{"compound": "Ni2Fe", "space_group": "Cmcm, No. 63", "method": "EAM (force field)", "bulk modulus B [GPa]": 254}
{"compound": "scheelite-type barium tungstate", "measured": "formation enthalpy -407.7 kcal/mol (298 K)", "method": "LDA", "remark": "doubtful: it includes the strain energy of another functional's geometry", "E_form [eV/atom]": -2.92}
{"compound": "SnAg5Sc6", "system": "(001) slab, thickness ≈ 7 Å, indexed as {110} in the underlying cubic cell, Mg substituted for the outermost Ag", "method": "WC", "WF [eV]": 3.47}
{"compound": "RhIrW", "system": "(010) slab, around 9 Å in thickness, indices relative to the ordered structure's axes, outermost Ir exchanged for Ni", "method": "PBEsol", "calculated band-gap energy [eV]": 0.00}
{"compound": "ordered Hf0.5Zr0.5Ge", "space_group": "R-3m, No. 166", "method": "HSE03", "electronic DOS in a window of about ±0.4 eV centered on the Fermi energy [states/eV per atom]": 0.220}
{"compound": "AuSrAs", "space_group": "P-6m2, No. 187", "method": "r2SCAN", "E_form [eV/atom]": -1.06}
{"compound": "Mo3S3Se2Te", "space_group": "P1, No. 1", "system": "neutral Mo vacancy defect (next to 2 S, 2 Se and 2 Te), 36-atom cell, chemical potentials of the pure elements", "method": "r²SCAN+rVV10", "remark": "doubtful: it includes the strain energy of another functional's geometry", "energy of formation [eV]": 5.31}
{"compound": "Au2PdMg4", "space_group": "R-3m, No. 166", "method": "LDA", "electronic DOS in a window of about ±0.2 eV centered on the Fermi energy [states/eV per atom]": 0.323}